First-principles data

1. orthorhombic As₂O₅(100) on top of zinc-blende ZnTe(100): r2SCAN+rVV10 work of separation 1.43 J m⁻², shortest nearest-neighbour distance across the interface 1.93 Å, interface dipole potential 1.12 eV
2. F-43m ZnSe(110) on Pm-3m Mg3NF3(100), fit 2: r2SCAN+rVV10 work of separation 0.583 J m⁻², shortest nearest-neighbour distance across the interface 2.10 Å, interface dipole potential 1.29 eV
3. tetragonal Zr₂Ni(110) on top of pyrite-type PdSb₂(100), coincidence cell 2: r2SCAN+rVV10 work of separation 2.92 J m⁻², shortest nearest-neighbour distance across the interface 2.67 Å, work function of Zr₂Ni minus that of PdSb₂ -1.12 eV
4. trigonal BaMg₂P₂(0001) on top of trigonal BaMg₂As₂(0001), coincidence cell 3: r2SCAN+rVV10 work of separation 1.73 J m⁻², shortest nearest-neighbour distance across the interface 2.61 Å, interface dipole potential -0.0652 eV
5. CsCl-type TmTl(100) on top of orthorhombic As₂O₅(100): r2SCAN+rVV10 (remark: this method failed a lab check: work of separation) work of separation 6.49 J m⁻²
6. zinc-blende AlSb(111)A on top of corundum-type Mg₄Nb₂O₉(0001), coincidence cell 2: r2SCAN+rVV10 work of separation 1.12 J m⁻², shortest nearest-neighbour distance across the interface 1.89 Å, interface dipole potential 2.02 eV
7. bcc Ta(110) on top of tetragonal TlSe(110): r2SCAN+rVV10 (remark: this method failed a lab check: work of separation) work of separation 2.15 J m⁻²
8. Mo(110)/LaOBr(001) (matlockite structure) stack: r2SCAN+rVV10 (remark: this method failed a lab check: a work of adhesion's change between two substrates) work of separation 0.620 J m⁻², interfacial work of adhesion (bounded above by 2γ of the metal) 0.622 J m⁻², contact angle 145 °
9. tetragonal CoSn₂(101) on top of hexagonal Ru(101̄1), coincidence cell 2: r2SCAN+rVV10 work of separation 3.74 J m⁻², shortest nearest-neighbour distance across the interface 2.58 Å, work function of CoSn₂ minus that of Ru -0.613 eV
10. L21 Co₂FeAl(111) on top of fluorite-type PtIn₂(111): r2SCAN+rVV10 work of separation 2.65 J m⁻², shortest nearest-neighbour distance across the interface 2.49 Å, work function of Co₂FeAl minus that of PtIn₂ -0.317 eV
11. rock-salt CdO(100) on top of trigonal ZrSe₂(0001): r2SCAN+rVV10 work of separation 0.505 J m⁻², shortest nearest-neighbour distance across the interface 2.96 Å, interface dipole potential -0.475 eV
12. trigonal La₂O₃(0001) on top of tetragonal BaS₃(101): r2SCAN+rVV10 work of separation 0.618 J m⁻², shortest nearest-neighbour distance across the interface 2.50 Å, interface dipole potential 0.308 eV
13. bcc W(110) on top of orthorhombic ScGe₂(010): r2SCAN+rVV10 work of separation 4.62 J m⁻², shortest nearest-neighbour distance across the interface 2.53 Å, work function of W minus that of ScGe₂ -0.225 eV
14. cubic SiGe(110) on top of rhombohedral Ca₂PI(101̄1): r2SCAN+rVV10 work of separation 0.623 J m⁻², shortest nearest-neighbour distance across the interface 2.32 Å, interface dipole potential 1.57 eV
15. cubic ZnSe(110) on top of tetragonal BaTiO₃(110): r2SCAN+rVV10 work of separation 1.06 J m⁻², shortest nearest-neighbour distance across the interface 2.00 Å, interface dipole potential 1.89 eV
16. Cmcm YSi(010) on P-62m CaAgAs(10-10): r2SCAN+rVV10 (remark: this method failed a lab check: work of separation) work of separation 1.83 J m⁻²
17. hexagonal PtSn(101̄1) on top of fcc Cu(111), coincidence cell 4: r2SCAN+rVV10 work of separation 2.51 J m⁻², shortest nearest-neighbour distance across the interface 2.36 Å, work function of PtSn minus that of Cu -0.0878 eV
18. tetragonal TiSb₂(110) on top of cubic TiN(100): r2SCAN+rVV10 work of separation 1.16 J m⁻², shortest nearest-neighbour distance across the interface 2.93 Å, work function of TiSb₂ minus that of TiN 2.17 eV
19. orthorhombic Sc₂Te₃(001) on top of orthorhombic Sr₂SnS₄(010): r2SCAN+rVV10 work of separation 0.666 J m⁻², shortest nearest-neighbour distance across the interface 2.51 Å, interface dipole potential 0.947 eV
20. P63/mmc Mg(0001) on Fm-3m Co2MnGe(111): r2SCAN+rVV10 work of separation 2.85 J m⁻², shortest nearest-neighbour distance across the interface 2.53 Å, work function of Mg minus that of Co₂MnGe -0.206 eV
21. monoclinic Ba₂ZnO₃(001) on top of cubic SrTiO₃(100): r2SCAN+rVV10 work of separation 2.40 J m⁻², shortest nearest-neighbour distance across the interface 1.84 Å, interface dipole potential -2.35 eV
22. Pm-3m Na3OCl(110) on Fd-3m Ge(110), fit 2: r2SCAN+rVV10 work of separation 1.02 J m⁻², shortest nearest-neighbour distance across the interface 1.77 Å, interface dipole potential -3.07 eV
23. bcc Ta(110) on top of tetragonal ZrO₂(101), coincidence cell 2: r2SCAN+rVV10 (remark: this method failed a lab check: work of separation) work of separation 2.42 J m⁻²
24. Zr(0001) on Ta2C(01−12) (anti-CdI2 structure): r2SCAN+rVV10 work of separation 4.05 J m⁻², interfacial work of adhesion (bounded above by 2γ of the metal) 3.90 J m⁻², contact angle 0 °, film–substrate separation 1.84 Å